Simulation summary

Within PBEsol ΔSCF on r2SCAN+rVV10 geometries, a C atom (bonded to 3 H and N; C-N 1.41 Å; one of 2 alike) of intact adsorbed SiMe2(NMe2)2 on 0.25 ML O(hcp)/Ru(0001)-(2×2) (0.99 nm⁻² coverage) (remark: not checked against measurements) is found to have a core-level C 1s binding-energy shift (relative to C bonded to 3 H and N in gaseous SiMe2(NMe2)2, after adding the adsorbate-free surface's work function) of -0.64 eV.
Within RPBE ΔSCF on r2SCAN+rVV10 geometries, a C atom (bonded to 3 H and C) of intact adsorbed EtOH on uncovered (111) face of copper (1.14 nm⁻² coverage) (remark: not checked against measurements; the hole is probably overscreened in this small cell) is found to have a core-level C 1s binding-energy shift (relative to C bonded to 3 H and C in gaseous EtOH, after adding the adsorbate-free surface's work function) of -0.95 eV.
Within r2SCAN ΔSCF on r2SCAN+rVV10 geometries, a C atom (in C13H17HfO; bonded to 3 H and O) of the adsorbed product of the step N-H* + Hf(MeCp)2Me(OMe) → N-Hf(MeCp)2(OMe)* + CH4 on β-Si3N4(0001) with 6.0 NH2 and 6.0 NH per nm² (coverage 0.67 per nm²) (remark: not checked against measurements; the product may have lower forms) is found to have a core-level C 1s binding-energy shift (relative to C bonded to 3 H and O in gaseous Hf(MeCp)2Me(OMe)) of -0.89 eV, an initial-state part of the C 1s shift (relative to C bonded to 3 H and O in gaseous Hf(MeCp)2Me(OMe)) of 0.00 eV and a final-state (screening) part of the C 1s shift (relative to C bonded to 3 H and O in gaseous Hf(MeCp)2Me(OMe)) of -0.89 eV.
Within HSE06 ΔSCF, a C atom (bonded to 1 C at 1.65 Å and 3 Si at 1.89 to 1.94 Å; 1.1 Å from the defect's centre; 1.3 Å into the 4H-SiC from the interface at the Si face (0001) of 4H-SiC) at a regular C-C bond with added H (charge +1; 0.2 Å into the 4H-SiC from the interface at the Si face (0001) of 4H-SiC) in a stack of SiO₂/4H-SiC stack with (0001) and (000-1) interfaces (model 4) (remark: atoms' shifts narrowly missed their lab check; one small model of the interface; the passivant doesn't stay bonded at the defect) is found to have a core-level C 1s binding-energy shift (relative to the mean line inside the 4H-SiC without the defect) of 1.40 eV.
Within r2SCAN ΔSCF on r2SCAN+rVV10 geometries, a C atom (in a molecule with no bond to the surface; bonded to 3 H and Si; C-Si 1.84 Å) of intact adsorbed SiMe3Cl on amorphous Al2O3 with 7.2 OH per nm² (coverage 0.90 per nm²) (remark: not checked against measurements; one small patch, and a learned potential made the glass; the surface is metastable, as it has a lower form; at best metastable, as a reacted form is lower) is found to have a core-level C 1s binding-energy shift (relative to C bonded to 3 H and Si in gaseous SiMe3Cl) of -1.59 eV, an initial-state part of the C 1s shift (relative to C bonded to 3 H and Si in gaseous SiMe3Cl) of -0.47 eV and a final-state (screening) part of the C 1s shift (relative to C bonded to 3 H and Si in gaseous SiMe3Cl) of -1.12 eV.
Within HSE06 ΔSCF on r2SCAN+rVV10 geometries, a C atom (bonded to 3 H and C; one of 3 alike) of intact adsorbed GaEt3 on hydroxylated (1̄11) surface of monoclinic HfO₂ with 2.3 terminal and 2.3 bridging OH groups per nm² (0.76 nm⁻² coverage) (remark: not checked against measurements) is found to have a core-level C 1s binding-energy shift (relative to C bonded to 3 H and C in gaseous GaEt3) of -0.88 eV.
Within PBEsol ΔSCF on r2SCAN+rVV10 geometries, a C atom (in C10H8Ru; bonded to H, 2 C and Ru; C-C 1.42 to 1.45 Å, C-Ru 2.21 Å; one of 4 alike) of reacted RuCp2 (split into C10H8Ru (on Ir) and 2 × H (on Ir)) on bare Ir(111) (coverage 0.98 per nm²) (remark: not checked against measurements; other products may be lower) is found to have a core-level C 1s binding-energy shift (relative to C bonded to H, 2 C and Ru in gaseous RuCp2, after adding the adsorbate-free surface's work function) of -0.09 eV.
Within PBEsol ΔSCF on r2SCAN+rVV10 geometries, a C atom (in C6H18N3Zr; bonded to 3 H and N; one of 6 alike) of the adsorbed product of the step Si-H* + Zr(NMe2)4 → Si-Zr(NMe2)3* + HNMe2 on silicon (100) surface in the 2×1 reconstruction with one hydrogen atom bonded to each dimer atom (0.85 nm⁻² coverage) (remark: not checked against measurements; the product may have lower forms) is found to have a core-level C 1s binding-energy shift (relative to C bonded to 3 H and N in gaseous Zr(NMe2)4) of -0.03 eV.
Within HSE06 ΔSCF on r2SCAN+rVV10 geometries, a C atom (in C7H20NSi, which has no bond to the surface; bonded to 3 H and Si; one of 3 alike) of reacted SiMe3(NEt2) (turned into C7H20NSi (with H from the slab, with no bond to the surface)) on non-crystalline SiO₂ carrying 4.1 OH per nm² of surface (0.69 nm⁻² coverage) (remark: not checked against measurements; one small patch, and a learned potential made the glass; the surface is metastable, as it has a lower form; other products may be lower) is found to have a core-level C 1s binding-energy shift (relative to C bonded to 3 H and Si in gaseous SiMe3(NEt2)) of 0.55 eV.
A C atom (bonded to 2 H, C and Ru, and to 2 W of the surface) of intact adsorbed (2,4-dimethylpentadienyl)(ethylcyclopentadienyl)ruthenium on uncovered (110) face of tungsten (0.88 nm⁻² coverage) was studied in RPBE ΔSCF on r2SCAN+rVV10 geometries (remark: not checked against measurements; partly dissociated, with a bond stretched by over 18%), where its core-level C 1s binding-energy shift (relative to C bonded to 2 H, C and Ru in gaseous Ru(EtCp)(dmpd), after adding the adsorbate-free surface's work function) equals 0.32 eV.
Within r2SCAN ΔSCF, a Ti_{Si} center in 4H-carborundum [P6₃mc] (4H polytype, charge 0, on the Si site with 4 C at 1.88 to 1.89 Å, atom: C with 3 Si at 1.86 to 1.87 Å and 1 Ti at 2.00 Å, 2.0 Å from the defect) (remark: such values missed their lab check) is found to have a core-level C 1s binding-energy shift (relative to the same site in the perfect crystal) of -0.48 eV, a core-level C 1s binding-energy shift (relative to the mean over C's sites in the perfect crystal) of -0.51 eV, an initial-state part of the C 1s shift (relative to the same site in the perfect crystal) of -0.33 eV and a final-state (screening) part of the C 1s shift (relative to the same site in the perfect crystal) of -0.15 eV.
Within r2SCAN ΔSCF on r2SCAN+rVV10 geometries, a C atom (in C8H27MoN4; bonded to 3 H and N; one of 8 alike) of reacted Mo(NMe2)4 (turned into C8H27MoN4 (with H3 from the slab, on O)) on TiN(111), with a full layer of O in the places of the next N, and H on one O in three (coverage 1.08 per nm²) (remark: not checked against measurements; an idealized termination; other products may be lower; the hole is probably overscreened in this small cell) is found to have a core-level C 1s binding-energy shift (relative to C bonded to 3 H and N in gaseous Mo(NMe2)4, after adding the adsorbate-free surface's work function) of -0.75 eV and a final-state (screening) part of the C 1s shift (relative to C bonded to 3 H and N in gaseous Mo(NMe2)4, after adding the adsorbate-free surface's work function) of -1.55 eV.
A C atom (in C2H5; bonded to 3 H and C, and to Mo of the surface; one of 2 alike) of the adsorbed product of the step ZnEt* → Zn* + Et* (earlier: ZnEt2 dissociates at its bond to Et) on uncovered (110) face of molybdenum (0.89 nm⁻² coverage) was studied in RPBE ΔSCF on r2SCAN+rVV10 geometries (remark: not checked against measurements; the product may have lower forms), where its core-level C 1s binding-energy shift (relative to C bonded to 3 H and C in gaseous ZnEt2, after adding the adsorbate-free surface's work function) equals -0.77 eV.